tetragonal Cd2SiS4 (I-42m)
functional: r²SCAN
remark: without LO-TO splitting
ω_max(Γ): 529 cm^-1

hexagonal NaTaO2 (P63/mmc)
functional: LDA
remark: without LO-TO splitting
ω_max(Γ): 675 cm^-1

tetragonal Rb3O4F (I4/mmm)
functional: PBEsol
remark: without LO-TO splitting
ω_max(Γ): 1202 cm^-1

fluorite-type CoSi2 (Fm-3m)
functional: HSE03
remark: without LO-TO splitting
ω_max(Γ): 348 cm^-1

HfIrCu (Cmcm), +1.6% biaxial strain in the (010) plane, other dimensions held
functional: PBEsol
remark: without LO-TO splitting
ω_max(Γ): 219 cm^-1

Cs2SrH4 (I4/mmm)
functional: PET-MAD-S 1.6+D3(BJ) (machine-learned potential)
remark: without LO-TO splitting
ω_max(Γ): 1110 cm^-1

Ca4OS3 (Pmn21)
functional: PET-MAD-S 1.6 (machine-learned potential)
remark: without LO-TO splitting
ω_max(Γ): 375 cm^-1

rhombohedral Sc4In2AlN7 (R3m)
functional: r²SCAN
remark: without LO-TO splitting
ω_max(Γ): 684 cm^-1

Rb2NaZnF6 (Fm-3m), on the lattice of K2NaZnF6
functional: r²SCAN
remark: without LO-TO splitting
ω_max(Γ): 485 cm^-1

tetragonal InAl4N5 (I-4m2)
functional: PBEsol
remark: without LO-TO splitting
ω_max(Γ): 800 cm^-1

monoclinic Pb4Cd2S3Se3 (C2/m), +2.25% uniaxial strain along [010], other dimensions held
functional: PBEsol
remark: without LO-TO splitting
ω_max(Γ): 201 cm^-1

cubic MnNi7 (Fm-3m), -0.75% biaxial strain in the (001) plane
functional: HSE06
remark: doubtful: the cells may be in different spin or electronic states, so their differences needn't come from the stated change; without LO-TO splitting
ω_max(Γ): 321 cm^-1